Simulation summary

- orthorhombic Hf0.5Zr0.5O2(100)/amorphous SiO2 stack, added Al atom (bonded to 4 O at 1.83 to 1.96 Å and 1 Si at 2.53 Å; 1.5 Å into the orthorhombic Hf0.5Zr0.5O2 from the interface) at an O vacancy with 2 Al in place of Hf and Zr beside it (charge -2; 1.0 Å into the orthorhombic Hf0.5Zr0.5O2 from the interface) in a stack: r2SCAN ΔSCF on HSE06 geometries (remark: atoms' shifts narrowly missed their lab check; one small model of the interface; the alloy is an ordered stand-in) core-level Al 2p binding energy (from the valence band maximum of orthorhombic Hf0.5Zr0.5O2, calibrated to one measured line) 71.35 eV